Simulation summary

r²SCAN gives Pd2PtAl [Fmmm] a states at Fermi level with spin-orbit coupling of 0.55 per eV per atom. r²SCAN gives EuFe2B6 [Immm] an electrons per atom (filled shells, B 2p) of 2.5 and a band centre from the Fermi level (filled shells, B 2p) of -5.12 eV.